DFT results

Compound; Case; Theory; Remark; 0/-1 CTL referenced to the 4H-SiC VBM [eV]
antimony in place of silicon close to where SiO2 meets the polar surfaces of the 4H polytype of SiC; 1.3 Å deep in 4H-SiC from interface 2, SiO2 on the (000-1) C face, 4-fold C-coordinated site; r2SCAN; "one site in one model; a metastable level in HSE06; includes a wider rearrangement of the stack; not converged with the cell's size; the same calculation in HSE06 missed its lab check"; 0.48